Computed values

Crystal & Space group & System & Functional & Remark & Result \\
\hline
exchange reaction MoBr4(g) + SiCl4(g) → MoBr3Cl(g) + SiBrCl3(g) & - & - & PW6B95-D3(BJ)//ωB97X-D3(BJ) & not checked against measurements; a lower saddle may exist & ΔH‡ (298 K, triplet path, vs. separated reactants) 100.9 kJ/mol \\
zircon-type HfSiO4 & - & (H_i–La_Hf) defect complex, in its lowest form at each charge & DD-r²SCAN & the supercell may bias an open shell's anisotropy; not checked against measurements & linear strain dependence of the formation energy under in-plane biaxial tension on (001), defect charge +2, Fermi level pinned at the valence band edge -309 meV/%; dE_f/dε for uniaxial stress ∥ [100] (ε > 0 in tension, q = +2, E_F = E_VBM, min. over orientations) -163 meV/%; formation energy change per unit tensile strain under [100] uniaxial stress, highest value over orientations, q = +2, E_F at the valence band maximum -130 meV/% \\
H-terminated Ge(111) (one H per top Ge atom) with 2.4 H per nm² replaced by F & - & reaction H(surface) + HF(g) → F(surface) + H2(g), 1.25 nm² cell & HSE06//r²SCAN+rVV10 & r2SCAN+rVV10 missed its lab check on metals & cumulative average reaction energy up to this coverage, starting from zero -0.20 eV; coverage-averaged reaction energy, 0.8 nm⁻² → this coverage -0.19 eV \\
amorphous In2O3 & - & In atom (bonded to 6 O; 2.37 Å from the defect) at an O vacancy holding one H (charge +1; as H on metal; the missing O was bonded to 4 In; nearest metals In at 2.3 Å, In at 2.4 Å, In at 2.5 Å, In at 2.5 Å and In at 3.0 Å) & r²SCAN & such values missed their lab check, which had only other elements; a learned potential made the glass; the sign means little, as η is near 1 & ¹¹⁵In quadrupolar coupling constant C_Q 97 MHz; quadrupolar asymmetry parameter η_Q 0.96 \\
HfZrO4 & Pc & La on Hf's site next to Y on Zr's site, polar orthorhombic phase, Hf and Zr in alternate (001) planes, charge 0 & r²SCAN & - & Bader partial charge q on one hafnium atom lying 3.0 Å from the defect center 2.62 e; q_Bader(O) averaged over 2 atoms 3.2 Å from the defect center -1.35 e; Bader partial charge q on one oxygen atom lying 3.3 Å from the defect center -0.74 e; Bader partial charge q on one oxygen atom lying 3.5 Å from the defect center -1.33 e; Bader partial charge q on one oxygen atom lying 3.9 Å from the defect center -1.34 e; q_Bader(O) averaged over 2 atoms 4.0 Å from the defect center -1.35 e \\
Ni(CO)4 on Si-terminated NiSi2(111) with a preadsorbed N(CH3)2 density of 2.6 × 10¹⁴ cm⁻² & - & 1.15 nm² cell & r²SCAN+rVV10//rev-vdW-DF2 & the same calculation in rev-vdW-DF2 missed its lab check on clean surfaces; an adsorbed state may be short-lived & ΔE_ads (negative for stable adsorption) -0.65 eV; coverage-induced change in adsorption energy from the clean surface (positive if weaker) -0.22 eV \\
reaction IrCp(CO)2* → Ir(CO)2* + (Cp)* on Ir(111) precovered with 7.4 O per nm² & - & 1.61 nm² cell & harmonic transition-state theory on rev-vdW-DF2 & this method missed its lab check on clean surfaces' barriers; the barrier may be far too high, as the path may not begin at the reactant's lowest pose; DFT didn't follow the whole path; may be too fast, as any rise to the separated fragments isn't counted & log10 k_f(200 °C) in s⁻¹ 0.7; log10 k_f(300 °C) in s⁻¹ 2.8; log10 k_f(400 °C) in s⁻¹ 4.3; log10 of the reactive sticking probability at 300 °C, assuming no blocking by the layer 0.0 \\
near-interface Ge dangling bond backed by three O, GeO2 on Ge(001) & - & 3.7 Å into the amorphous GeO2 from interface 2, total charge 0, reaction: Ge-Cl + H2O → Ge-OH + HCl & RPBE & one path at one site in one model; an end point may not be fully relaxed; not checked against measurements & activation barrier in the forward direction 0.57 eV; E_TS − E_FS 1.20 eV; reaction energy, ΔE -0.64 eV \\